DFT results

Within HISS, Ga on As's site near the interface of Al2O3 on cation-terminated In0.5Ga0.5As(001) (7.9 Å into the In0.5Ga0.5As from interface 2, the lower cation-terminated (001) face of In0.5Ga0.5As against Al2O3, at a site bonded to 2 Ga + 2 In) (remark: one site in one model; one charge is only metastable; the same calculation in HSE06 missed its lab check) is found to have a transition level above valence band of In0.5Ga0.5As (-1/-2) of 0.93 eV.